{"formula": "monoclinic AlGa5As5Sb", "sg": "Pm, #6", "case": "Al_Ga^× defect (site 1 of 5), relative to the pure elements, supercell of 24 atoms", "xc": "DFT (LDA)", "remark": "doubtful: it includes the strain energy of another functional's geometry", "defect formation enthalpy ΔH_f [eV]": -0.3}
{"formula": "MgBeSn2As4", "sg": "I-4", "case": "Ag substituting for Mg, 1 in 4", "xc": "r2SCAN+rVV10", "remark": "doubtful: it includes the strain energy of another functional's geometry", "substitution energy E_sub [eV]": 2.0}
{"formula": "Nb4WMo5", "sg": "P4/mmm", "xc": "SevenNet-0 (machine-learned potential)", "remark": "without LO-TO splitting", "highest optical phonon frequency at Γ [cm-1]": 218}
{"formula": "Mg2ZnGa9", "sg": "P4/mmm", "case": "neutral Mg interstitial, 24-atom cell", "xc": "DFT-r2SCAN", "DOS within ~0.4 eV of E_F [states/eV per atom]": 0.293}
{"formula": "tetragonal Sr2Pd4SnSb3 (strontium palladium tin antimonide)", "sg": "P-4m2, #115", "case": "V_Sb^× defect (5-fold site), relative to the pure elements, supercell of 30 atoms", "xc": "DFT-PBEsol", "defect formation enthalpy ΔH_f [eV]": 3.0}
{"formula": "orthorhombic Ca2Ga2O5 (calcium gallium oxide)", "sg": "Ima2, #46", "case": "Ge_O defect (4-fold site), on 1 of 20 sublattice sites", "xc": "DD-r2SCANH", "calculated widest DOS gap near the Fermi level E_F [eV]": 3.138, "calculated energy of the lowest unoccupied state relative to the highest occupied state [eV]": 3.138, "total spin magnetic moment of the cell [μB]": 2, "largest single-site spin moment (m_max) [μB]": 0.630}
{"formula": "BaScAuS3", "sg": "Cmcm", "case": "(110) surface, 11.3 Å film", "xc": "HISS", "VBM depth below vacuum [eV]": 5.9}
{"formula": "intermetallic Fe6Co", "case": "(11-20) film, approx. thickness: 10 Å, orientation: {321} (parent cubic basis), substitution: Ru for outermost Fe", "xc": "DFT-PBEsol", "mean NN distance [Å]": 2.396, "out-of-plane distance between the outermost atoms [Å]": 9.868, "d_NN between a substituted site and the rest of the film [Å]": 2.436}
{"formula": "hexagonal MgNiP (magnesium nickel phosphide)", "sg": "P63/mmc, #194", "case": "S_P defect, on 1 of 8 sublattice sites", "xc": "TPSS", "DOS within ~0.4 eV of E_F [states/eV per atom]": 0.442}
{"formula": "orthorhombic intermetallic YPd3Au4", "sg": "Immm, #71", "xc": "PET-OMat-S (machine-learned potential)", "bulk modulus [GPa]": 128}
{"formula": "Ni6SnTe2", "sg": "I4mm", "case": "(100) surface, 7.5 Å film", "xc": "r2SCAN+SOC", "vacuum work function [eV]": 4.5}
{"formula": "tetragonal intermetallic TaCu2Al", "sg": "P4mm, #99", "case": "Al_Ta^× defect, periodic cell with 32 atoms", "xc": "HISS", "DOS within ~0.4 eV of E_F [states/eV per atom]": 0.306}
{"formula": "tetragonal Sr2SnO4 (distrontium stannate)", "sg": "P42/ncm, #138", "case": "Cd_Sn defect, on 1 of 4 sublattice sites", "xc": "SevenNet-0 (machine-learned potential)", "substitution energy E_sub [eV]": 4.8}
{"formula": "monoclinic intermetallic Co5Pd2(100) surface", "sg": "C2/m, #12", "case": "8.4 Å thick", "xc": "MEAM (force field)", "surface energy per unit area [J/m²]": 2.0}
{"formula": "monoclinic Al2InNAs2", "sg": "Cm, #8", "xc": "DFT-HSE06", "DOS within ~0.2 eV of E_F [states/eV per atom]": 0.022}
{"formula": "TiCo2Si", "case": "(110) film, about 8 Å thick, with Ni for the outermost Co", "xc": "DFT-PBEsol", "remark": "doubtful", "net spin moment [μ_B/atom]": 0.2}
{"formula": "rhombohedral intermetallic Sc4Ni2ZnGa", "sg": "R-3m, #166", "xc": "DFT-HSE06", "DOS within ~0.2 eV of E_F [states/eV per atom]": 0.510}
{"formula": "CuV2F12 (copper vanadium fluoride)", "case": "O_F defect (site 6 of 6) in a sheet, with 8.33% oxygen", "xc": "r2SCAN+rVV10", "remark": "doubtful", "CBM depth below vacuum [eV]": 7.7}
{"formula": "hexagonal Y5Ge3 (yttrium germanide)", "sg": "P63/mcm, #193", "case": "Bi_Y defect (8-fold site), on 1 of 20 sublattice sites", "xc": "r2SCAN+D3(BJ)", "substitution energy E_sub [eV]": 1.9}
{"formula": "tetragonal intermetallic Ta8Nb", "sg": "I4/mmm, #139", "xc": "DFT-r2SCAN", "DOS within ~0.4 eV of E_F [states/eV per atom]": 1.287}
{"formula": "2H-stannic sulfide", "sg": "P-3m1, #164", "case": "Ag_Sn defect, on 1 of 9 sublattice sites", "xc": "rVV10", "substitution energy E_sub [eV]": 2.5}
{"formula": "monoclinic AcHO2(100) surface", "sg": "P21/m, #11", "case": "8.7 Å thick", "xc": "SevenNet-0 (machine-learned potential)", "surface energy per unit area [J/m²]": 0.4}
{"formula": "monoclinic Zn2Be2TeSe3", "sg": "Pm, #6", "xc": "DFT-HSE06", "remark": "doubtful: it includes the strain energy of another functional's geometry", "enthalpy of mixing ΔH_mix from the Pmc21 end members BeZnTe2 and BeZnSe2 [meV per atom]": 34.49}
{"formula": "intermetallic TaIr", "case": "(101) film, approximately 11 Å thick, {210} in cubic notation", "xc": "DFT-PBEsol", "a [Å]": 3.890, "lattice constant b [Å]": 9.165, "mean NN distance [Å]": 2.679, "out-of-plane distance between the outermost atoms [Å]": 9.293}
{"formula": "TiP2S6", "sg": "R3", "case": "neutral S vacancy (site 1 of 2), 36-atom cell", "xc": "DFT (LDA)", "calculated widest DOS gap near the Fermi level E_F [eV]": 0.955, "calculated energy of the lowest unoccupied state relative to the highest occupied state [eV]": 0.955}
{"formula": "monoclinic ZrTiFe2H2 (zirconium titanium iron hydride)", "sg": "C2/m, #12", "xc": "DFT-r2SCAN", "remark": "doubtful: the cells may be in different spin or electronic states, so their differences needn't come from the stated change", "bulk modulus [GPa]": 179}
{"formula": "MoO2 (molybdenum(IV) oxide)", "case": "(111) film, film thickness ~8 Å", "xc": "MGGAC", "VBM depth below vacuum [eV]": 5.5}
{"formula": "beta-gallium monosulfide", "sg": "P63/mmc, #194", "case": "Pb_Ga defect, with 6.25% lead", "xc": "HSE06+D3(BJ)", "remark": "doubtful: the cell isn't fully relaxed", "calculated widest DOS gap near the Fermi level E_F [eV]": 1.132, "calculated energy of the lowest unoccupied state relative to the highest occupied state [eV]": 0.000, "experiment": "undoped GaS (P63/mmc): band gap = 2.5 eV"}
{"formula": "tetragonal Ta2Si (ditantalum silicide)", "sg": "I4/mcm, #140", "xc": "MVS", "DOS within ~0.4 eV of E_F [states/eV per atom]": 0.493}
{"formula": "Cr2Pd2C (chromium palladium carbide)", "case": "(10-11) film, slab thickness of about 7 Å, surface indexed in the ordered cell", "xc": "DFT-PBEsol", "remark": "doubtful", "net spin moment [μ_B/atom]": 0.2}
{"formula": "tetragonal CSi7", "sg": "P-4m2, #115", "case": "B_Si defect (site 2 of 4), on 1 of 28 sublattice sites", "xc": "DFT-PBEsol", "DOS within ~0.4 eV of E_F [states/eV per atom]": 0.133}
{"formula": "monoclinic MgSnFeF6 (magnesium tin iron fluoride)", "sg": "C2, #5", "xc": "PET-OMat-S (machine-learned potential)", "frequency of the lowest Γ-point optical mode (negative values denote imaginary frequencies) [cm-1]": 92.52}